When an O atom (bonded to 1 In and 3 Ga; 2.97 Å from the defect) at an O vacancy holding one H (charge -1; as H on metal; the missing O was bonded to 3 Ga; nearest metals Ga at 1.8 Å, Ga at 1.8 Å, Ga at 2.6 Å, Ga at 3.4 Å and Ga at 3.5 Å) in non-crystalline In-Ga oxide of metal composition In:Ga = 1:5 is calculated with r²SCAN (remark: such values missed their lab check; a learned potential made the glass; metals trap two of the electrons, and in HSE06 such forms are almost never as stable as charge +1; includes a lasting rearrangement of the glass), the electric quadrupole coupling constant C_Q of the O-17 nucleus is 3.32 MHz and the ηQ is 0.34.
When an O atom (bonded to 3 Ga at 1.82 to 1.94 Å) in amorphous Ga2O3 (defect-free, quenched sample 6) is calculated with r²SCAN (remark: such values missed their lab check; a learned potential made the glass), the electric quadrupole coupling constant C_Q of the O-17 nucleus is 5.28 MHz and the ηQ is 0.01.
We ran HSE06 on r²SCAN geometries on an O atom (bonded to 1 In and 3 Zn; 2.94 Å from the defect) at an O vacancy (charge 0; the missing O was bonded to 1 Ga and 2 Zn; nearest metals Ga at 1.5 Å, Zn at 1.7 Å, Zn at 2.2 Å, Zn at 3.1 Å and Zn at 3.2 Å) in a-In–Ga–Zn–O with cation ratio In:Ga:Zn = 1:1:4 (remark: such values missed their lab check; a learned potential made the glass) and found that its electric quadrupole coupling constant C_Q of the O-17 nucleus is -2.09 MHz.
We ran LAK on r²SCAN geometries on an O atom (bonded to 1 Ga and 2 Zn; to 2 Ga and 2 Zn without the defect; 2.48 Å from the defect) at an O vacancy holding one H (charge +1; as H on metal; the missing O was bonded to 2 Ga and 1 Zn; nearest metals Ga at 1.8 Å, Ga at 2.2 Å, Zn at 2.4 Å, Ga at 2.9 Å and Ga at 3.1 Å) in non-crystalline Ga-Zn oxide of metal composition Ga:Zn = 5:1 (remark: such values missed their lab check; a learned potential made the glass) and found that its electric quadrupole coupling constant C_Q of the O-17 nucleus is 3.47 MHz.